DFT results

| Compound | System | Theory | Remark | Segregation energy from the fifth atomic layer to an adatom's place (negative if favourable) [eV] | Segregation energy from the fifth atomic layer to the top atomic layer (a site that bears an adatom) (negative if favourable) [eV] | Segregation energy from the fifth atomic layer to the top atomic layer (a threefold site) (negative if favourable) [eV] | Segregation energy, E(atomic layer 3) − E(atomic layer 5) [eV] |
|---|---|---|---|---|---|---|---|
| clean GaAs(111)B(2×2) slab | neutral P atom on As's site, 1.66 nm² cell | rev-vdW-DF2//r²SCAN+rVV10 | r2SCAN+rVV10 missed its lab check | 0.33 | 0.05 | 0.20 | -0.07 |